Calculated properties

r²SCAN+rVV10 gives C8H14N4O (space group P-1, no. 2) a bulk modulus divided by modulus of rigidity of 1.98, a longitudinal wave speed c_L of 3.91 km/s, a transverse sound velocity of 2.15 km/s, a mean sound speed of 2.40 km/s, a Debye temperature T_D of 352 K and a minimum phonon thermal conductivity of 1.1 W/(m·K).

r2SCAN predicts that nickel aluminum silicide (NiAl6Si2) (space group P-62m, no. 189) has an interband contribution to ε_2 at 3 eV of 28 and an interband contribution to ε_2 at 5 eV of 5.5.

r2SCAN predicts that the La-Mg-Tl compound LaMgTl (space group P-62m, no. 189) has an interband contribution to ε_2 at 3 eV of 9.6 and an interband contribution to ε_2 at 5 eV of 6.3.

r2SCAN gives YCoNi2Ga4 (space group R-3m) a bulk elastic modulus of 116 GPa.

r2SCAN predicts that scandium rhodium boride (ScRh2B2) (space group I4/mmm, no. 139) has a shortest B–B distance of 1.89 Å, a first-neighbor distance r(Rh–B) of 2.21 Å and a first-neighbor distance r(Sc–Rh) of 2.82 Å.

r2SCAN predicts that CdBi2GeO6 (space group P2_1/c, no. 14) has a Ge 4s PDOS per atom integrated over occupied states of 0.5, a Ge 4s-band center vs. VBM (occupied states) of -7.02 eV, a Ge 4p PDOS per atom integrated over occupied states of 1.0, a Ge 4p-band center vs. VBM (occupied states) of -4.04 eV, an O 2p PDOS per atom integrated over occupied states of 5.1 and an O 2p-band center vs. VBM (occupied states) of -2.45 eV.

HSE06 predicts that nickel cobalt vanadium sulfide (NiCo4VS8) (space group R3m, no. 160) has a calculated band gap E_g of 0.53 eV.

r2SCAN gives IrPtCuGa (space group F-43m) a bulk elastic modulus of 236 GPa.

r²SCAN+U gives PbCo2(AsO4)2 (space group R-3) a formation energy per atom of -1.46 eV per atom.

r2SCAN predicts that the Mg-Pd-Al compound Mg2PdAl6 (space group P-3m1, no. 164) has an ω_p of 5.66 eV, a square root of the mean-square Fermi velocity of 8.21 ×10⁵ m/s, a ρ_0λ product of 13.2 ×10⁻¹⁶ Ω m², a smallest principal plasma frequency of 5.11 eV, a plasma frequency along the direction where it is highest of 5.91 eV and a product of resistivity and electron mean free path along the most favourable axis of 12.4 ×10⁻¹⁶ Ω m².

r²SCAN+rVV10 predicts that YHBr2 (space group R3m) has an in-plane (ab) electron effective mass of 1.7 m₀ and a c-axis electron effective mass of 0.88 m₀.

r2SCAN predicts that Ti4AsTe5 (space group C2/m) has an interband contribution to ε_2 at 3 eV of 13 and an interband contribution to ε_2 at 5 eV of 7.2.

r2SCAN gives the Y-Cu-Zn-Al compound Y2Cu3ZnAl4 (space group P-4m2, no. 115) a real part of the dielectric constant at a wavelength of 633 nm of -3.3 and a dielectric loss factor ε″ at 633 nm wavelength of 6.6.

r2SCAN predicts that the Rh-Pt compound Rh7Pt5 (space group C2/m, no. 12) has a real part of the dielectric constant at a wavelength of 633 nm of -33 and a dielectric loss factor ε″ at 633 nm wavelength of 28.

r²SCAN+U+rVV10 predicts that Ag2PbMnBr8 (space group P2/m) has a ρλ along the worst axis of 213 ×10⁻¹⁶ Ω m² and a transport spin polarisation of 36 %.

r2SCAN predicts that sodium cobalt chromium selenide (NaCoCrSe3) (space group P2_1/m, no. 11) has a magnetic moment per atom of 0.01 Bohr magnetons per atom.